First-principles data

| compound | symmetry | system | expt. | functional | calculated smallest direct gap [eV] |
|---|---|---|---|---|---|
| chalcopyrite InLiTe₂ | - | (110) biaxial strain, ε = +0.8% | unstrained InLiTe2 (tetragonal, I-42d): band gap = 1.5 eV (direct) | PBEsol+D3(BJ) | 1.571 |
| orthorhombic Ba₂CaO₃ | Immm | constrained to the Ba₂SrO₃ lattice | - | BEEF-vdW | 2.460 |